Simulation summary

We ran PET-OMAD-S (machine-learned potential) on SrCa2Ga3 [P4/mmm] and found that its elastic constant C44 is 35.16 GPa and its Hill-averaged Poisson ratio is 0.293.

We ran MACE-MPA-0 (machine-learned potential) on KSrTlCl6 [P312, no. 149] and found that its elastic constant C44 is 6.18 GPa, its Hill-averaged Poisson ratio is 0.330, its longitudinal wave velocity of the polycrystalline aggregate is 2.978 km s⁻¹, its S-wave velocity of the polycrystalline material is 1.500 km s⁻¹ and its θD from the mean sound velocity is 154.6 K.

We ran PET-MAD-S 1.6 (machine-learned potential) on InGa4AlSb6 [P3m1, no. 156] and found that its elastic constant C44 is 21.89 GPa, its Hill-averaged Poisson ratio is 0.259, its hardness (Vickers, empirical estimate) is 4.157 GPa, its longitudinal wave velocity of the polycrystalline aggregate is 3.991 km s⁻¹, its S-wave velocity of the polycrystalline material is 2.277 km s⁻¹ and its θD from the mean sound velocity is 242.4 K.

When Ti2Pt2InBi [I-42d, no. 122] is calculated with PET-MAD-S 1.6+D3(BJ) (machine-learned potential), the elastic constant C44 is 50.50 GPa, the maximum zone-centre vibrational frequency of the computational cell is 242.4 1/cm, the Hill-averaged Poisson ratio is 0.339, the longitudinal wave velocity of the polycrystalline aggregate is 4.162 km s⁻¹, the S-wave velocity of the polycrystalline material is 2.057 km s⁻¹ and the θD from the mean sound velocity is 252.7 K.